Simulation summary

monoclinic Cu2Pd5(100) slab [C2/m], slab thickness = 16.4 Å by PET-OMat-S (machine-learned potential) -> surface energy γ 1.5 J m⁻²
GaAlSb2 [Cm] by PBE+D3(BJ) (remark: doubtful: it includes the strain energy of another functional's geometry) -> formation energy per atom -0.1 eV per atom
orthorhombic CNZr2 [Pmmm], neutral C vacancy (V(C)), biaxially strained by +3% in the (100) plane ({110} in cubic notation), cell of 32 atoms, elemental reference states by GGA-PBE (remark: doubtful: it includes the strain energy of another functional's geometry) -> energy of formation 1.1 eV
orthorhombic AlAs2B [I2_12_12_1] by HSEsol -> calculated widest band gap in the vicinity of the Fermi level 1.512 eV, calculated energy of the lowest unoccupied state relative to the highest occupied state 1.512 eV